[DFT (PBE)] δ-Al3Ni2 in P-3m1, (0001) surface, 9.8 Å film: mean nearest-neighbour distance = 2.426 Å, slab thickness d between the centres of the outermost atoms = 8.194 Å, shortest interatomic distance = 2.412 Å
[DFT (PBE)] ordered GaAs₀.₈Sb₀.₂ (11-20) in No. 160, 8.3 Å film: mean nearest-neighbour distance = 2.495 Å, slab thickness d between the centres of the outermost atoms = 7.361 Å, shortest interatomic distance = 2.457 Å
[DFT-LDA] Al2CO in P-6m2, (11-20) surface, 3.4 Å film: mean nearest-neighbour distance = 1.887 Å, slab thickness d between the centres of the outermost atoms = 2.349 Å, shortest interatomic distance = 1.855 Å
[DFT (r2SCAN)] In₂GaAl₃P₃As₃ (0 1 0) in No. 8, 12.1 Å film: mean nearest-neighbour distance = 2.400 Å, slab thickness d between the centres of the outermost atoms = 10.57 Å, shortest interatomic distance = 2.312 Å
[DFT (PBE)] Ga₆Te₂Se₃S, two-dimensional structure: mean nearest-neighbour distance = 2.487 Å, thickness excluding van der Waals radii = 5.300 Å, lattice parameter a = 7.811 Å, lattice constant b = 10.27 Å, mean nearest-neighbour (NN) distance of selenium for a coordination number of 3 = 2.514 Å, mean nearest-neighbour (NN) distance of sulfur for a coordination number of 3 = 2.403 Å
[rev-vdW-DF2] SnSO4 in Pnma, sheet, 2 layers: mean nearest-neighbour distance = 1.610 Å, thickness excluding van der Waals radii = 9.585 Å, average interlayer spacing = 4.306 Å
[DFT (PBEsol)] TaMoN₂, film, in (10-10) orientation,, about 7 Å thick, with P for the outermost N: mean nearest-neighbour distance = 2.184 Å, thickness excluding van der Waals radii = 7.860 Å, distance from a substituted site to the nearest host atom in the film = 2.515 Å
[DFT (PBE)] TaVP₂ (0 1 0) in No. 44, 6.6 Å film: mean nearest-neighbour distance = 2.403 Å, slab thickness d between the centres of the outermost atoms = 5.138 Å, shortest interatomic distance = 2.355 Å